{"formula": "Zr5Te4", "sg": "I4/m", "case": "Cd_Zr (12-fold site), 1 out of 15", "xc": "r²SCAN", "lattice constant a [Å]": 10.89, "lattice constant c [Å]": 3.832, "mean distance from the doped site to its 12 nearest neighbours [Å]": 3.177, "change in volume per atom [%]": -0.773}
{"formula": "(010) La2AgCu surface", "sg": "Pmn2_1", "case": "22.4-Å-thick slab", "xc": "HSE12", "density of states within about 0.2 eV of the Fermi level [states/eV per atom]": 0.554}
{"formula": "(11-20) CoNi3 surface", "sg": "P-6m2", "case": "6.1-Å-thick slab", "xc": "GGA-PBEsol", "work function [eV]": 4.61}
{"formula": "Ta3WTi2C6", "sg": "P-1", "case": "V_Ta^× (site 1 of 2), 24 atoms/cell", "xc": "r²SCAN", "mean outward shift of the defect site's first shell of neighbours [Å]": 0.055, "largest shift of a host atom [Å]": 0.155}
{"formula": "BaPt2Ga2", "sg": "P4/nmm", "case": "V_Pt^× (5-fold site), relative to the pure elements, supercell of 30 atoms", "xc": "HSE", "remark": "doubtful: it includes the strain energy of another functional's geometry", "formation energy [eV]": 2.17}
{"formula": "Pt2AgZn2", "sg": "P4/mbm", "case": "(100) surface, 11.0 Å film", "xc": "HSE", "calculated band gap [eV]": 0.00}
{"formula": "YRu4Sn6", "sg": "I-42m", "case": "In_Sn (site 1 of 2), 1 out of 18", "xc": "GGA-PBEsol", "density of states within about 0.4 eV of the Fermi level [states/eV per atom]": 0.663}
{"formula": "Pt2NiCuAl2", "sg": "R3m", "case": "H_i^×, relative to the pure elements, supercell of 24 atoms", "xc": "optB86b-vdW", "remark": "doubtful: it includes the strain energy of another functional's geometry", "formation energy [eV]": 0.17}
{"formula": "Cu3AsS2Se2", "sg": "Fmm2", "xc": "GGA-PBEsol", "calculated band gap [eV]": 0.00}
{"formula": "(100) Nb3Ge2 surface", "sg": "P4/mbm", "case": "13.6-Å-thick slab", "xc": "HSE", "work function [eV]": 4.23}
{"formula": "TaRh", "sg": "P2/m", "xc": "r²SCAN", "formation energy [eV per atom]": -0.48}
{"formula": "HfNb2Ga3", "sg": "P2/m", "xc": "r²SCAN", "calculated band gap [eV]": 0.00}
{"formula": "LaCuAlSi2", "sg": "I-4m2", "xc": "r2SCAN+SOC", "volume [Å³ per atom]": 18.1}
{"formula": "MgCd4S3TeSe", "sg": "Pm", "xc": "r²SCAN", "volume [Å³ per atom]": 27.5}
{"formula": "LaTiAlGe2", "sg": "I-4m2", "xc": "GGA-PBEsol", "density of states within about 0.4 eV of the Fermi level [states/eV per atom]": 0.756}
{"formula": "Mg2Ag2BiSb", "sg": "Imma", "xc": "r²SCAN", "density of states within about 0.4 eV of the Fermi level [states/eV per atom]": 0.154}